Simulation summary

- lead metaborate(010) (space group No. 14): r²SCAN E_vac − E_VBM 6.36 eV
- K2Ge2O5 (space group P21/c): r²SCAN bulk modulus B 36 GPa
- HfSn3O8 (space group P2), interstitial H: the study of a defect in DD-RSH-CAM (with r²SCAN+rVV10's lattice and size correction) formation energy of interstitial H⁺ with the Fermi level at the valence band maximum (DD-RSH-CAM, H2 gas reference) -3.56 eV
- Cd2GeS4 (space group I-42m): HSE06+D3 calculated minimum vertical gap between the valence and conduction bands 3.32 eV, calculated SOC-corrected band gap 3.21 eV, density 4.19 g/cc, energy relative to the most stable decomposition products 8 meV per atom